Simulation summary

formula, symmetry, case, lab value, method, remark, result
TiMoS2Te2, P3m1, "Bi substituting for Ti, 1 in 4", -, rev-vdW-DF2, -, ΔE_sub 3.83 eV
HfZrNbN3, P3m1, "(11-20) surface, 4.8 Å film", -, PBE, -, electronic DOS in a window of about ±0.2 eV centered on the Fermi energy 0.497 states/eV per atom
GaIn5Se6, Cm, -, -, PET-MAD-S 1.6+D3(BJ) (machine-learned potential), -, bulk elastic modulus 29 GPa
S-Al2CuMg, -, "neutral magnesium-site vacancy, 32-atom supercell, elemental reference states", -, MACE-MPA-0 (machine-learned potential), -, formation energy 1.18 eV
aluminum antimonide, -, "(110)-oriented slab, thickness ~9 Å, As replacing the outermost Sb atoms", -, PBEsol, -, electron affinity 4.26 eV
ordered Ga0.25Al0.75P0.5As0.5, Pm, "silicon replacing arsenic (next to 4 Al), dopant: Si, 12.5%", -, PBEsol, -, calculated maximum bandgap in the neighbourhood of the Fermi energy 0.906 eV; calculated electronic gap between occupied and empty levels 0.000 eV
cadmium silicon arsenide (11-20) surface, R3m, 4.1 Å slab, "bulk CdSiAs2 (chalcopyrite, I-42d): band gap 1.55 eV", PBE+D3(BJ), -, calculated band gap 1.09 eV
ordered Hf0.5Ti0.5O2 (100) surface, C2/m, 5.1 Å slab, -, PBE, -, E_vac − E_VBM 5.99 eV
V5S4 (110) surface, I4/m, 6.3 Å slab, -, PBEsol, -, electronic DOS in a window of about ±0.2 eV centered on the Fermi energy 1.025 states/eV per atom
ordered Sn0.5Ge0.5Bi2Se4, Cm, "2D slab, 1L", -, HSEsol, -, calculated band gap 0.23 eV
ordered InP0.5Sb0.5, R3m, "cadmium replacing indium (next to 1 P and 3 Sb), 1/14 substitution", -, PBEsol, -, "cell parameter a 4.342 angstrom; cell parameter along the c axis 21.79 angstrom; doped-site bond distance d_avg, averaged over the 4 nearest neighbours 2.678 angstrom; atomic volume change ΔΩ/Ω0 -0.702 %"
InAlPAs, R3m, -, -, PBE+D3(BJ), -, calculated direct band gap 0.605 eV
CsK4, C2/m, "(010) surface, 11.0 Å film", -, LDA, doubtful, DOS at EF 1.001 states/eV per atom
ordered WS0.25Se1.75, P3m1, "vanadium replacing tungsten (site 3 of 4), 1/12 substitution", -, PBE+D3(BJ), doubtful, total spin magnetic moment of the cell 0.114 μB; largest on-site spin moment 0.060 μB
ordered GaP0.4As0.6 (11-20) surface, R3m, 4.0 Å slab, -, r²SCAN, doubtful: it includes the strain energy of another functional's geometry, specific surface energy 0.60 J/m²
FeNb4Se8, C2/m, "2D slab, 1L", -, PBE+D3(BJ), -, average nearest-neighbor distance ⟨dNN⟩ 2.500 angstrom; thickness t measured between outermost atomic centres 9.393 angstrom; cell parameter a 3.430 angstrom; lattice parameter b 5.911 angstrom